Computed values

wurtzite aluminium nitride (P63mc), B-N pair (B_Al–N_i), charge 0, spin 1/2, about Cs symmetry, nucleus: N with 1 N at 1.36 Å, 1 B at 1.51 Å and 3 Al at 2.07 to 2.29 Å, part of the defect and with the most spin by r²SCAN on HSE06 geometries (remark: in a test radical the isotropic part was over 25% off the all-electron value) → a_iso(¹⁴N) 40.3 MHz, nitrogen-14 anisotropic hyperfine parameter (A∥ − a)/2 31.7 MHz